Q: What does GGA-PBEsol give for Fe3MnNiPt(110) surface [No. 99] (7.2 Å slab) (remark: doubtful)?
A: The density of states N(E) averaged over approximately EF ± 0.2 eV is 1.323 states/eV per atom, the electron spin polarization in an energy window around EF is -25.97 % and the maximum local spin moment is 2.999 μ_B.

Task: estimate the GGA-PBEsol result for PbPt [No. 194].
Answer: density of states N(E) averaged over approximately EF ± 0.2 eV 0.472 states/eV per atom and average electron speed at the Fermi level 8.188 10⁵ m/s

Q: What does GGA-PBEsol give for rutile-type rhodium dioxide(110) surface (9.5 Å slab)?
A: The density of states N(E) averaged over approximately EF ± 0.2 eV is 0.781 states/eV per atom.

Task: estimate the GGA-PBEsol result for a (110)-oriented slab of CoPt (approximately 11 Å thick, with Al on the outermost Pt sites).
Answer: density of states N(E) averaged over approximately EF ± 0.2 eV 1.324 states/eV per atom and maximum local spin moment 1.710 μ_B

Task: estimate the GGA-PBE result for the (001) surface of delta′-Ti2N [I41/amd] (11.0 Å film).
Answer: density of states N(E) averaged over approximately EF ± 0.2 eV 0.597 states/eV per atom

Q: What does RPBE give for ordered Ta0.5Nb0.5(110) surface [No. 221] (11.6 Å slab)?
A: The density of states N(E) averaged over approximately EF ± 0.2 eV is 1.342 states/eV per atom.

Task: estimate the PW91 result for FeSi-type manganese monosilicide(001) surface (4.5 Å slab).
Answer: density of states N(E) averaged over approximately EF ± 0.2 eV 0.635 states/eV per atom, electron spin polarization in an energy window around EF -20.43 % and maximum local spin moment 2.784 μ_B

Task: estimate the LDA result for GaPb2Sn2 [No. 13].
Answer: density of states N(E) averaged over approximately EF ± 0.2 eV 0.440 states/eV per atom

Task: estimate the LDA result for MoNb [No. 65].
Answer: density of states N(E) averaged over approximately EF ± 0.2 eV 0.675 states/eV per atom

Q: What does GGA-PBE give for C5HfNb2Ta2(010) surface [No. 8] (6.7 Å slab)?
A: The density of states N(E) averaged over approximately EF ± 0.2 eV is 0.301 states/eV per atom.

Q: What does GGA-PBE give for HfTi2(110) surface [No. 12] (8.6 Å slab)?
A: The density of states N(E) averaged over approximately EF ± 0.2 eV is 1.326 states/eV per atom.

Q: What does GGA-PBE give for a (001)-oriented slab of HfC (hafnium monocarbide) (approximately 12 Å thick, with Zr on the outermost Hf sites)?
A: The density of states N(E) averaged over approximately EF ± 0.2 eV is 0.158 states/eV per atom.

Q: What does GGA-PBEsol give for MoC (molybdenum monocarbide) [No. 216]?
A: The density of states N(E) averaged over approximately EF ± 0.2 eV is 0.600 states/eV per atom and the average electron speed at the Fermi level is 3.922 10⁵ m/s.

Task: estimate the BLYP result for rock-salt lanthanum monoselenide(001) surface (9.2 Å slab).
Answer: density of states N(E) averaged over approximately EF ± 0.2 eV 0.563 states/eV per atom

Task: estimate the r²SCAN result for the (001) surface of rammelsbergite (NiAs2) [Pnnm] (5.4 Å film).
Answer: density of states N(E) averaged over approximately EF ± 0.2 eV 0.528 states/eV per atom

Task: estimate the GGA-PBE result for the (10-10) surface of CoTe (cobalt(II) telluride) [No. 194] (6.7 Å slab).
Answer: density of states N(E) averaged over approximately EF ± 0.2 eV 0.960 states/eV per atom

Q: What does PW91 give for a (001)-oriented slab of NbC (niobium monocarbide) (≈9-Å-thick layer)?
A: The density of states N(E) averaged over approximately EF ± 0.2 eV is 0.407 states/eV per atom.

Task: estimate the PW91 result for rock-salt hafnium mononitride(001) surface (9.0 Å slab).
Answer: density of states N(E) averaged over approximately EF ± 0.2 eV 0.442 states/eV per atom

Task: estimate the r²SCAN result for CsCl-type AlIr(110) surface (4.2 Å slab).
Answer: density of states N(E) averaged over approximately EF ± 0.2 eV 0.659 states/eV per atom

Q: What does revPBE give for the (010) surface of MoP2 (molybdenum diphosphide) [No. 36] (11.2 Å slab)?
A: The density of states N(E) averaged over approximately EF ± 0.2 eV is 0.253 states/eV per atom.

Q: What does GGA-PBE give for CdSb4 [No. 14]?
A: The density of states N(E) averaged over approximately EF ± 0.2 eV is 0.087 states/eV per atom.

Q: What does GGA-PBEsol give for the (11-20) surface of AlB2-type YB2 [P6/mmm] (11.5 Å film)?
A: The density of states N(E) averaged over approximately EF ± 0.2 eV is 0.372 states/eV per atom.

Q: What does GGA-PBE give for CrSi6Ti2(001) surface [No. 21] (12.9 Å slab) (remark: doubtful)?
A: The density of states N(E) averaged over approximately EF ± 0.2 eV is 0.674 states/eV per atom.

Q: What does r²SCAN give for the (0001) surface of dhcp Al [P63/mmc] (11.8 Å film) (remark: doubtful)?
A: The density of states N(E) averaged over approximately EF ± 0.2 eV is 0.451 states/eV per atom.

Task: estimate the GGA-PBEsol result for AlFeMo(100) surface [No. 107] (7.1 Å slab) (remark: doubtful).
Answer: density of states N(E) averaged over approximately EF ± 0.2 eV 1.000 states/eV per atom

Q: What does r²SCAN give for MoNTi(100) surface [No. 119] (6.4 Å slab)?
A: The density of states N(E) averaged over approximately EF ± 0.2 eV is 0.776 states/eV per atom.

Task: estimate the GGA-PBEsol result for the (010) surface of HfZr2N3 [C2/m] (14.4 Å film).
Answer: density of states N(E) averaged over approximately EF ± 0.2 eV 0.352 states/eV per atom

Task: estimate the GGA-PBEsol result for CGeSi4(010) surface [No. 44] (5.4 Å slab).
Answer: density of states N(E) averaged over approximately EF ± 0.2 eV 0.447 states/eV per atom

Task: estimate the GGA-PBEsol result for ordered FeNiAs0.5P0.5 [No. 166].
Answer: density of states N(E) averaged over approximately EF ± 0.2 eV 0.989 states/eV per atom, electron spin polarization in an energy window around EF -61.00 % and maximum local spin moment 0.627 μ_B

Q: What does GGA-PBEsol give for NiPt2(0001) surface [No. 164] (12.9 Å slab)?
A: The density of states N(E) averaged over approximately EF ± 0.2 eV is 1.502 states/eV per atom, the electron spin polarization in an energy window around EF is -60.04 % and the maximum local spin moment is 0.959 μ_B.

Q: What does r2SCAN+D3(BJ)-ATM give for δ-AuSn?
A: The density of states N(E) averaged over approximately EF ± 0.2 eV is 0.316 states/eV per atom and the average electron speed at the Fermi level is 11.81 10⁵ m/s.

Task: estimate the r²SCAN result for the (100) surface of TiMoC [I-4m2] (6.3 Å film).
Answer: density of states N(E) averaged over approximately EF ± 0.2 eV 0.682 states/eV per atom